{"formula": "methylated amorphous SiO2 (a model of SiOCH), with 2.8 Si-CH3 and 1.4 OH per nm²", "case": "TaCl5 adsorbed on a full inhibitor layer of (dimethylamino)trimethylsilane (bound by SiMe3(NMe2) + H* → SiC3H9* + C2H7N; 0.7 per nm²), 1.45 nm² cell, gas at 10 Pa", "xc": "transition-state theory on optB88-vdW//r2SCAN+rVV10", "remark": "not checked against measurements; one patch of a glass that a learned potential made; the slab may have a lower form; with estimated vibrations", "log10 of the fractional coverage of physisorbed or chemisorbed intact molecules in equilibrium with the gas at 400 °C, not counting reactions": -8.4}
{"formula": "amorphous Si3N4 with 4.3 NH2 and 4.3 NH per 100 Å² of surface", "case": "1,2-ethanedithiol adsorbed, 1.16 nm² cell, gas at 10 Pa", "xc": "transition-state theory on HSE06-D3(BJ)//r2SCAN+rVV10", "remark": "not checked against measurements; one patch of a glass that a learned potential made; the slab has a lower form", "log10 of the fractional coverage of physisorbed or chemisorbed intact molecules in equilibrium with the gas at 250 °C, not counting reactions": -4.3}
{"formula": "bare amorphous HfO2", "case": "MoO2Cl2 adsorbed on a full inhibitor layer of (dimethylamino)trimethylsilane (bound by SiMe3(NMe2) → SiC3H9* + C2H6N*; 0.8 per nm²), 1.19 nm² cell, gas at 10 Pa", "xc": "transition-state theory on optB88-vdW//r2SCAN+rVV10", "remark": "not checked against measurements; one patch of a glass that a learned potential made; with estimated vibrations", "log10 of the fractional coverage of physisorbed or chemisorbed intact molecules in equilibrium with the gas at 400 °C, not counting reactions": -2.8}
{"formula": "bare Ru(0001)", "case": "ethanol adsorbed, 1.01 nm² cell, gas at 10 Pa", "xc": "transition-state theory on rev-vdW-DF2//r2SCAN+rVV10", "remark": "this method missed its lab check on desorption", "log10 of the fractional coverage of physisorbed or chemisorbed intact molecules in equilibrium with the gas at 250 °C, not counting reactions": -4.8}
{"formula": "clean TiN(100) surface", "case": "tricarbonyl(trimethylenemethane)ruthenium adsorbed, 1.16 nm² cell, gas at 10 Pa", "xc": "transition-state theory on r2SCAN+rVV10", "remark": "not checked against measurements", "log10 of the fractional coverage of physisorbed or chemisorbed intact molecules in equilibrium with the gas at 250 °C, not counting reactions": -1.0}
{"formula": "clean Mo(110)", "case": "Mo(CO)6 adsorbed on a full inhibitor layer of methanethiol (bound by MeSH → CH3S* + ½ H2; 7.8 per nm²), 1.54 nm² cell, gas at 10 Pa", "xc": "transition-state theory on optB88-vdW//r2SCAN+rVV10", "remark": "not checked against measurements; with estimated vibrations", "log10 of the fractional coverage of physisorbed or chemisorbed intact molecules in equilibrium with the gas at 250 °C, not counting reactions": -8.1}
{"formula": "clean W(110)", "case": "MoCl5 adsorbed on a full inhibitor layer of pyrrole (bound by pyrrole → C4H4N* + ½ H2; 4.7 per nm²), 1.48 nm² cell, gas at 10 Pa", "xc": "transition-state theory on optB88-vdW//r2SCAN+rVV10", "remark": "not checked against measurements; each molecule is taken to wait as the bound ion; the adsorbed precursor is ionized, so this holds only at about one per cell; with estimated vibrations", "log10 of the fractional coverage of physisorbed or chemisorbed intact molecules in equilibrium with the gas at 400 °C, not counting reactions": 0.0}
{"formula": "clean Cu(111)", "case": "trimethylaluminium adsorbed on a full inhibitor layer of butanethiol (bound by BuSH → C4H9S* + ½ H2; 6.1 per nm²), 1.48 nm² cell, gas at 10 Pa", "xc": "transition-state theory on rev-vdW-DF2//r2SCAN+rVV10", "remark": "not checked against measurements; with estimated vibrations", "log10 of the fractional coverage of physisorbed or chemisorbed intact molecules in equilibrium with the gas at 250 °C, not counting reactions": -9.6}
{"formula": "amorphous WO3 with 4.1 OH per nm² (a model of tungsten's native oxide)", "case": "H2 adsorbed, 1.46 nm² cell, gas at 10 Pa", "xc": "transition-state theory on rev-vdW-DF2//r2SCAN+rVV10", "remark": "not checked against measurements; one patch of a glass that a learned potential made", "log10 of the fractional coverage of physisorbed or chemisorbed intact molecules in equilibrium with the gas at 250 °C, not counting reactions": -8.1}